Calculations on an O atom (bonded to 1 In, 1 Ga and 1 Zn; 3.79 Å from the defect) at an O vacancy holding one H (charge +1; as H on metal; the missing O was bonded to 2 In and 1 Ga; nearest metals Ga at 1.9 Å, In at 2.1 Å, In at 2.7 Å, In at 3.5 Å and In at 3.6 Å) in amorphous InGaZnO4 with r2SCAN meta-GGA (remark: not checked against measurements; a learned potential made the glass; without the cell's charged background, about 0.2 eV higher per unit of positive charge; with the core hole its sign may differ) yield an initial-state contribution to the O 1s binding energy shift from the average over O atoms in the defect-free film of -0.32 eV and a change in the atom's initial-state O 1s binding energy on introducing the defect of 0.17 eV.